Calculated properties

transition-state theory on rev-vdW-DF2//r2SCAN+rVV10 (no better than guessing on published processes) gives the initial uptake of MoCl5 after the inhibitor 3-hexyne (100 Pa; a layer with a one-molecule gap in each cell wherever it stays) on pair of bare Mo(110) and, as its reference, amorphous SiO2 with 4.1 OH/nm² (precursor supplied at 10 Pa) (remark: this method missed its lab check on sticking probabilities; first steps on ideal surfaces, not a film's selectivity; one patch of a glass that a learned potential made; the slab has a lower form; this approach missed its lab check on selectivity; uptake on Mo(110) may be too high; uptake on SiO2 may be too low) a log10 of the uptake rate on Mo(110) over that on SiO2 (250 °C) of 2.0, a log10 of the uptake rate on Mo(110) over that on SiO2 (400 °C) of 2.5 and a log10 of the uptake rate on Mo(110) over that on SiO2 (550 °C) of 2.8.